Computed values

LaAuZn2Ge (Imm2); r²SCAN; real permittivity ε′ at 633 nm 1.9; imaginary relative permittivity (2nk) at 633 nm 18
Cu2ErGe2 (I4/mmm); r²SCAN; real permittivity ε′ at 633 nm -1.9; imaginary relative permittivity (2nk) at 633 nm 16
Rh2AgTe4 (Fd-3m); r2SCAN+rVV10; real permittivity ε′ at 633 nm 8.2; imaginary relative permittivity (2nk) at 633 nm 18
SnGa2Sc (P4/mmm); r²SCAN; real permittivity ε′ at 633 nm -16; imaginary relative permittivity (2nk) at 633 nm 31
C14 Ni3Ta2Si; r²SCAN; real permittivity ε′ at 633 nm -0.55; imaginary relative permittivity (2nk) at 633 nm 23
PbAu2Y2 (P4_2/mnm); r²SCAN; real permittivity ε′ at 633 nm -6.5; imaginary relative permittivity (2nk) at 633 nm 24
Ta6ZrC3S6 (C2/m); r²SCAN; real permittivity ε′ at 633 nm 2.8; imaginary relative permittivity (2nk) at 633 nm 8.5
InRh2Ba2 (Immm); r²SCAN; real permittivity ε′ at 633 nm 0.80; imaginary relative permittivity (2nk) at 633 nm 16
Zn3CuLa (P6_3/mmc); r²SCAN; real permittivity ε′ at 633 nm -8.1; imaginary relative permittivity (2nk) at 633 nm 18
Mn3Zr3Ge2Si (P-62m); r²SCAN; real permittivity ε′ at 633 nm 3.7; imaginary relative permittivity (2nk) at 633 nm 22
Ga8Zn2Cu (C2/m); r²SCAN; real permittivity ε′ at 633 nm -28; imaginary relative permittivity (2nk) at 633 nm 33
ZnIr6Hf5 (Immm); r²SCAN; real permittivity ε′ at 633 nm 5.9; imaginary relative permittivity (2nk) at 633 nm 20
In3Te2Se (I4/mmm); r2SCAN+rVV10; real permittivity ε′ at 633 nm 6.2; imaginary relative permittivity (2nk) at 633 nm 2.9
Y2PtCu (P21/m); r²SCAN; real permittivity ε′ at 633 nm -5.5; imaginary relative permittivity (2nk) at 633 nm 10
ZnTi3C2 MAX phase; r²SCAN; real permittivity ε′ at 633 nm 6.1; imaginary relative permittivity (2nk) at 633 nm 11
La3Pt7Ag2 (R-3m); r²SCAN; real permittivity ε′ at 633 nm -1.1; imaginary relative permittivity (2nk) at 633 nm 25
Ir5TiMg2B2 (P4/mbm); r²SCAN; real permittivity ε′ at 633 nm 8.4; imaginary relative permittivity (2nk) at 633 nm 20
Co2MnSc2 (Immm); r²SCAN; real permittivity ε′ at 633 nm 3.0; imaginary relative permittivity (2nk) at 633 nm 23
CoMg2BaH8 (P-3m1); r²SCAN; real permittivity ε′ at 633 nm 0.70; imaginary relative permittivity (2nk) at 633 nm 1.1
Rh3Hf5 (P4/mmm); r²SCAN; real permittivity ε′ at 633 nm 0.21; imaginary relative permittivity (2nk) at 633 nm 20
CaRuO3 (Pnma); r²SCAN; real permittivity ε′ at 633 nm 5.9; imaginary relative permittivity (2nk) at 633 nm 1.4
Rh2Ti6N (P2_1/c); r²SCAN; real permittivity ε′ at 633 nm 2.2; imaginary relative permittivity (2nk) at 633 nm 18
Y4Ag2InAl (R-3m); r²SCAN; real permittivity ε′ at 633 nm -1.1; imaginary relative permittivity (2nk) at 633 nm 15
Ca2RhZn (P21/m); r²SCAN; real permittivity ε′ at 633 nm -4.6; imaginary relative permittivity (2nk) at 633 nm 14
rocksalt LaS; r2SCAN+rVV10; real permittivity ε′ at 633 nm -3.4; imaginary relative permittivity (2nk) at 633 nm 2.0
Ti5Si2Te (I4/mcm); r²SCAN; real permittivity ε′ at 633 nm 2.3; imaginary relative permittivity (2nk) at 633 nm 17
Mg2Rh5GeB2 (P4/mbm); r²SCAN; real permittivity ε′ at 633 nm 5.1; imaginary relative permittivity (2nk) at 633 nm 17
GaAu5Ag2 (Pbam); r²SCAN; real permittivity ε′ at 633 nm -16; imaginary relative permittivity (2nk) at 633 nm 9.5
SnPd4Y (Pbam); r²SCAN; real permittivity ε′ at 633 nm -5.1; imaginary relative permittivity (2nk) at 633 nm 15
Co3Fe2 (C2/m); r²SCAN; real permittivity ε′ at 633 nm -3.9; imaginary relative permittivity (2nk) at 633 nm 18
Sn3PtNi2La3 (P-62m); r²SCAN; real permittivity ε′ at 633 nm 5.0; imaginary relative permittivity (2nk) at 633 nm 25
PtCoV6 (Pm-3); r²SCAN; real permittivity ε′ at 633 nm -14; imaginary relative permittivity (2nk) at 633 nm 43